Cu2CdSnS2Te2 (Fmm2) / HSE12s / calculated VBM–CBM gap: 0.63 eV
SrCaF$_{4}$ (R$\bar{3}$m) / r2SCAN / cell volume per atom: 14.9 Å³ per atom
Ru$_{2}$Pt$_{3}$ (R$\bar{3}$m), +0.8% (0001) biaxial strain / PBEsol / softest optical mode frequency at q = 0 (negative if unstable): 54.75 1/cm
hexagonal close-packed Zn, unrelaxed symmetry: Cmcm / optB88-vdW (remark: doubtful: it includes the strain energy of another functional's geometry) / ΔE vs. HCP: -0.02 meV atom⁻¹
Mg4AuGa (I422), on the lattice of Mg4CuGa / r2SCAN (remark: without LO-TO splitting) / maximum zone-center phonon frequency (no LO-TO splitting): 282 1/cm
Na3MnH6 (R-3) / B3PW91 / cell volume per atom: 10.9 Å³ per atom
Ga2AlAs3 (I-4m2), at 1.5 GPa / PBEsol / softest optical mode frequency at q = 0 (negative if unstable): 69.64 1/cm / κ$_{l}$,avg (300 K): 31.24 W m⁻¹ K⁻¹ / lattice contribution to the thermal conductivity normal to the c axis at room temperature: 33.73 W m⁻¹ K⁻¹ / average lattice thermal conductivity of the isotopically pure crystal at room temperature: 31.66 W m⁻¹ K⁻¹
Fe4HfSi3 (P4/mmm), -3% biaxial strain in the (001) plane, other dimensions held / WC+SOC (remark: doubtful: the average over energy may be far from the value at the Fermi level itself, and can even change the other way) / DOS within ~0.2 eV of E$_{F}$: 0.295 states/eV per atom